DFT results

| compound | theory | remark | distance to the closest Co atom at the energetically most favorable site [angstrom] | h_ad at the global-minimum site (zero at the clean surface's outermost atom) [angstrom] | Bader charge in the most favourable adsorption site [e] | abs(m_s) of the adatom from Hirshfeld partitioning, lowest-energy adsorption site [μ_B] |
|---|---|---|---|---|---|---|
| single copper adatom on Co(0001) whose surface layer is a quarter In | RPBE | the added element's arrangement is assumed | 2.46 | 0.96 | -0.09 | 0.03 |